Computed values

## h-BN (P63/mmc), Be_B–Al_B complex, at the measured lattice, charge +1, spin 1, about C1 symmetry, nucleus: N with 2 B at 1.42 Å and 1 Be at 1.55 Å, 2.54 Å from the atom with the most spin
HSE06 results
¹⁴N Fermi contact hyperfine constant: 5.47 MHz
nitrogen-14 anisotropic hyperfine parameter (A∥ − a)/2: 3.27 MHz
CQ(¹⁴N): -1.85 MHz
asymmetry parameter η: 0.64
spin density integrated over the atom's Voronoi cell: 0.133 electrons
integrated s spin density inside the atomic PAW sphere: 0.006 electrons

## amorphous In-Ga-Zn oxide (In:Ga:Zn = 10:1:1), Zn atom (bonded to 4 O at 1.93 to 2.19 Å), defect-free, quenched sample 7
r2SCAN results
remark: such values missed their lab check; a learned potential made the glass
electric quadrupole interaction constant C_Q(⁶⁷Zn): 26.3 MHz
electric field gradient asymmetry parameter: 0.42

## WO3 in non-crystalline form, reaction W-O + NH3 → W-NH2 + H-O of one molecule with one W-O bond, typical W–O site, d = 1.7 Å, attacked W coordinated by 5 O, leaving O coordinated by 1 W
PBE0-D3(BJ) on r2SCAN+rVV10 geometries results
remark: the same calculation in r2SCAN+rVV10 missed its lab check on reaction energies; a learned potential made the glass; its cells are open ones, with large voids; the search is unsure in glasses with a metal; the attacked bond doesn't fully break
ΔE_rxn (vs. free molecule + empty glass, negative = favourable): -0.23 eV

## CH3CH2CH2* → CH3CHCH2* + H* on the Al-terminated D0₂₃ ZrAl3(110) surface
r2SCAN+rVV10//rev-vdW-DF2 results
remark: the same calculation in rev-vdW-DF2 missed its lab check
transition-state energy relative to the adsorbed reactant: 1.05 eV

## tetragonal WSi2 (I4/mmm), K diffusion by exchange with a vacancy, occupying the Si lattice site, associated with a missing Si atom
RPBE on r2SCAN geometries results
remark: not checked against measurements; may not be converged with the cell's size
binding energy of the solute–vacancy pair (positive values mean binding): 1.12 eV

## sphalerite (ZnS), H_i, charge -1, atom: S with 4 Zn at 2.31 to 2.67 Å, 4.5 Å from the defect
r2SCAN ΔSCF results
remark: such values missed their lab check, which had only other elements
EB(S 2p) − EB(S 2p, perfect crystal): -0.68 eV
initial-state S 2p binding-energy shift with respect to the pristine crystal: -0.63 eV
ΔEB(S 2p) due to final-state effects (vs. the pristine host): -0.05 eV

## metathesis reaction AlH(C2H5)2 + SiH4 → AlH2(C2H5) + SiH3CH2CH3 in the gas phase
PW6B95-D3(BJ)//ωB97X-D3(BJ) results
remark: not checked against measurements
enthalpy change from reactants to products at 298 K: -2.5 kJ/mol

## amorphous In-Ga mixed oxide with a molar In-to-Ga ratio of 1:5, O atom (bonded to 3 Ga; 2.52 Å from the defect) at an O vacancy (charge +2; the missing O was bonded to 3 Ga; nearest metals Ga at 2.0 Å, Ga at 2.0 Å, Ga at 2.3 Å, Ga at 2.8 Å and Ga at 3.0 Å)
HSE06 on r2SCAN geometries results
remark: such values missed their lab check; a learned potential made the glass
nuclear quadrupole coupling constant C_Q of ¹⁷O: 5.99 MHz

## O vacancy near the a-Al2O3/SnO(001) interface, d = 7.6 Å from interface 2 into SnO, NN: 4 Sn
HISS results
remark: one site in one model; shallow levels aren't counted
charge state with the lowest formation energy at every Fermi level in the SnO gap: 0.00 e

## metathesis reaction MoH3Cl + SiH4 → MoH4 + SiH3Cl in the gas phase
transition-state theory with Eckart tunneling on r2SCAN-D4//ωB97X-D3(BJ) results
remark: not checked against measurements
log10 of the bimolecular rate constant in cm³/(molecule·s) at 100 °C (high-pressure limit): -22.2
log10 of the bimolecular rate constant in cm³/(molecule·s) at 200 °C (high-pressure limit): -20.2
log10 of the bimolecular rate constant in cm³/(molecule·s) at 300 °C (high-pressure limit): -18.8
log10 of the bimolecular rate constant in cm³/(molecule·s) at 400 °C (high-pressure limit): -17.8

## amorphous In-Zn mixed oxide with a molar In-to-Zn ratio of 2:1, In atom (bonded to 6 O; 3.73 Å from the defect) at interstitial H (charge -1; as a hydroxyl; nearest metals Zn at 2.4 Å, In at 2.5 Å, Zn at 2.6 Å, In at 2.8 Å and In at 3.1 Å)
r2SCAN results
remark: such values missed their lab check, which had only other elements; a learned potential made the glass; metals trap two of the electrons, and in HSE06 such forms are almost never as stable as charge +1; includes a lasting rearrangement of the glass
QCC C_Q for In-115: 106 MHz
electric field gradient asymmetry parameter: 0.81

## cubic Pt (Fm-3m), diffusion of interstitial Br, at 1 bar Br2, assuming a dilute solution and no compound formation
r2SCAN+rVV10 + harmonic transition-state theory on rescaled r2SCAN geometries and vibrations results
remark: not checked against measurements; run without spin, though r2SCAN would give the crystal moments; the small cell strains the interstitial, raising its energy; the small cell strains the saddle, raising its energy
log10 permeability in atoms/(m·s) at 100 °C: -81.2
log10 permeability in atoms/(m·s) at 400 °C: -37.3
log10 permeability in atoms/(m·s) at 800 °C: -16.8

## AlN(10-10), with one OH on each top Al and one H on each top N, band of the Al-O stretch of O bonded to Al and Hf (mixed with the Hf-O stretch of O bonded to Al and Hf; one mode per cell) at the reacting site after the step O-H* + HfCl4 → O-HfCl3* + HCl, 0.9 nm² cell
rev-vdW-DF2 results
remark: the product may have lower forms
average length of the stretching bonds: 1.743 Å

## vacancy-compensated La-doped Hf0.25Zr0.75O2 (monoclinic, P21/c) with 6.25% La on cation sites and 1.56% vacancies on O sites, zero external stress, random alloy modelled by one Zr23Hf7La2O63 SQS
r2SCAN results
remark: not checked against measurements
ΔE vs. Pca2_1: -26.3 meV per formula unit

## cubic diamond (C), Ge_C–Be_C complex, charge -1, spin 1/2, about C3v symmetry, nucleus: C with 3 C at 1.51 to 1.52 Å and 1 Ge at 1.80 Å, 1.8 Å from the atom with the most spin, mean of 3 alike
HSE06 results
¹³C Fermi contact term a: 10.5 MHz
anisotropic ¹³C HFC A_aniso (A∥ = A_iso + 2A_aniso): 2.91 MHz
spin density integrated over the atom's Voronoi cell: 0.024 electrons
integrated s spin density inside the atomic PAW sphere: 0.002 electrons
p-orbital spin population in the atom's PAW sphere: 0.011 electrons

## Ge(100)-(2×1):Cl with one Cl on each dimer atom, etch step Br(g) → Br (on the site's own Ge), with none of the surface's bonds parted (the first reaction of Br• near the Ge-Ge dimer bond of (*Ge)2(*GeCl)GeCl), periodic surface cell, 1.28 nm² in area
RPBE//r2SCAN+rVV10 results
remark: r2SCAN+rVV10 missed its lab check on barriers; a barrierless path may exist; another bond may react more easily; its electronic state is in doubt; semilocal DFT tends to lower or remove radicals' barriers; the etchant has already bound at the start; the saddle covers only part of the step; the saddle may be that of another motion
Eb,rev: 0.06 eV